Calculated properties

Task: estimate the HSE06 ΔSCF on r2SCAN geometries result for an O atom (neighbours Ga at 1.81 Å (which has 4 O), Zn at 1.87 Å (3 O), In at 2.08 Å (5 O); 2.71 Å from the defect) at an O vacancy (charge 0; the missing O was bonded to 1 In, 1 Ga and 1 Zn; nearest metals Ga at 1.7 Å, In at 1.8 Å, Zn at 1.9 Å, Ga at 3.7 Å and In at 4.0 Å) in amorphous In-Ga-Zn oxide (In:Ga:Zn = 1:2:1) (remark: not checked against measurements; a learned potential made the glass).
Answer: core-level O 1s binding-energy shift (relative to its element's mean in the defect-free film) -0.31 eV